Calculated properties

We ran DFT (r2SCAN) on Ca4MgZnGa2 [R-3m] and found that its reflectance at 450 nm is 62 %, its reflectance at 550 nm is 57 %, its reflectance at 633 nm is 53 % and its reflectance at 650 nm is 56 %.

When Ba3Zn4Si4 [Immm] is calculated with DFT (r2SCAN), the bulk elastic modulus is 54 GPa.

When K2Co3AcF12 [R-3] is calculated with hybrid DFT (HSE06), the theoretical bandgap E_g for a single spin orientation is 6.95 eV.

When Y8Sn3SbTe4 [R-3m] is calculated with r2SCAN+rVV10, the worst-axis resistivity scaling figure of merit ρ_0 × λ is 47.2 ×10⁻¹⁶ Ω m².

When ScCoCuAl [F-43m] is calculated with DFT (r2SCAN), the DOS(E_F) is 0.44 per eV per atom.

When Fe3Rh4Cu [R-3m] is calculated with DFT (r2SCAN), the NN Fe–Rh separation is 2.53 Å and the NN Rh–Cu separation is 2.60 Å.

We ran r2SCAN+rVV10 on tin monosulfide (SnS) [P63mc] and found that its mean net atomic charge of Sn from Bader analysis is 0.97 e and its mean net atomic charge of S from Bader analysis is -0.97 e.

We ran r2SCAN+U on Pa3Pu2O9 [I-4m2] and found that its atomic volume is 15 A^3/atom.

When Zn4As2P [Fd-3m] is calculated with DFT (r2SCAN), the mean net atomic charge of Zn from Bader analysis is 0.62 e, the mean net atomic charge of As from Bader analysis is -0.82 e and the mean net atomic charge of P from Bader analysis is -0.84 e.

When MgHfPt [P4/nmm] is calculated with DFT (r2SCAN), the average volume of magnesium atoms by Bader partitioning is 6.3 Å^3, the average volume of hafnium atoms by Bader partitioning is 14.8 Å^3 and the average volume of platinum atoms by Bader partitioning is 35.4 Å^3.

We ran DFT (r2SCAN) on Ra2AcTaO6 [C2/m] and found that its atomic volume is 17 A^3/atom.

When RbInUCl6 [P-31c] is calculated with r2SCAN+U, the NN U–Cl separation is 2.64 Å, the NN In–Cl separation is 3.17 Å and the NN Rb–Cl separation is 3.33 Å.

We ran DFT (r2SCAN) on rock-salt gallium telluride and found that its single-crystal elastic constant C11 is 86.5 GPa, its single-crystal elastic constant C12 is 37.4 GPa and its single-crystal elastic constant C44 is 22.1 GPa.

When AlCrSnO6 [P42nm] is calculated with hybrid DFT (HSE06), the theoretical band-gap energy is 0.9 eV.

We ran r2SCAN+rVV10 on Rb4Ce3BiTe8 [R-3m] and found that its magnetization is 0.055 T.

We ran DFT (r2SCAN) on CuAgSb [F-43m] and found that its mean net atomic charge of Cu from Bader analysis is 0.00 e, its mean net atomic charge of Ag from Bader analysis is 0.01 e and its mean net atomic charge of Sb from Bader analysis is 0.00 e.

When TlGaZrBr6 [P-31c] is calculated with r2SCAN+rVV10, the NN Zr–Br separation is 2.64 Å, the NN Ga–Br separation is 3.01 Å and the NN Tl–Br separation is 3.24 Å.

We ran r2SCAN+rVV10 on C12H12Cl2CoN2 [P-1] and found that its nitrogen 2p occupation number per atom is 3.6, its nitrogen 2p band centre (filled states only, valence band top at zero) is -5.56 eV, its hydrogen 1s occupation number per atom is 0.7, its hydrogen 1s band centre (filled states only, valence band top at zero) is -6.29 eV, its cobalt 3d occupation number per atom is 7.3 and its cobalt 3d band centre (filled states only, valence band top at zero) is -2.00 eV.

When La3Ti3O8Se2 [P21/m] is calculated with r2SCAN+U shifted to the HSE06 gap, the theoretical optical absorption onset relative to E_g is 0.11 eV, the direct optical absorption onset E_onset at 10 μm⁻¹ is 3.86 eV, the α_dir(589 nm) is 4.9 per μm and the ideal solar cell efficiency for a 0.5 μm thick absorber with direct absorption only is 22.9 %.

We ran DFT (r2SCAN) on CaLa4Mg5 [P4/mmm] and found that its Ca-3d N(E_F) per eV per Ca atom is 0.62, its La-5d N(E_F) per eV per La atom is 1.25 and its La-4f N(E_F) per eV per La atom is 0.11.

When argyrodite-type Ag8TiS6 is calculated with DFT (r2SCAN), the bulk elastic modulus is 51 GPa.

When Zr3Co8Au [P3m1] is calculated with DFT (r2SCAN), the zirconium 4d occupation number per atom is 3.2, the centroid of the occupied Zr 4d PDOS (E_F = 0) is -2.65 eV, the cobalt 3d occupation number per atom is 7.8, the centroid of the occupied Co 3d PDOS (E_F = 0) is -2.61 eV, the gold 5d occupation number per atom is 9.6 and the centroid of the occupied Au 5d PDOS (E_F = 0) is -5.36 eV.

We ran r2SCAN+rVV10 on BaMg2P2 [Fddd] and found that its EFG V_zz (Ba) is 9.61 ×10²¹ V/m², its Ba-site field-gradient asymmetry parameter is 0.75, its modulus of the barium nuclear quadrupole coupling e²Qq/h is 54.8 MHz, its highest nuclear quadrupole resonance frequency of barium is 29.9 MHz, its EFG V_zz (Mg) is -0.66 ×10²¹ V/m² and its Mg-site field-gradient asymmetry parameter is 0.77.

We ran r2SCAN+rVV10 on K2NaTlBr4 [P2/m] and found that its bromine 4p band centre (filled states only, valence band top at zero) is -1.61 eV.